Simulation summary

- SiC [F-43m, No. 216], Nb substituting for Si at an undissociated screw dislocation, Burgers vector 1/2⟨110⟩, line along ⟨110⟩, core structure: glide set, reconstructed with a double period, one defect per 12.3 Å of line: r²SCAN distance from Nb to its nearest atom (at the core, charge +1) 1.97 Å, Löwdin charge of Nb (at the core, charge +1) 1.19 e, distance of its best site from the core's centre (charge +1) 3.1 Å, excess Voronoi volume of its best site in the clean core (charge +1) 2.7 %
- W [Im-3m, No. 229], Nb solute substituting for W at the 71° mixed dislocation with Burgers vector 1/2⟨111⟩, b = 1/2⟨111⟩, ξ ∥ ⟨111⟩, (110) glide plane, defect repeated periodically every 8.2 Å along the line: GGA-PBEsol distance from Nb to its nearest atom (in the bulk) 2.74 Å, Löwdin charge of Nb (in the bulk) 0.08 e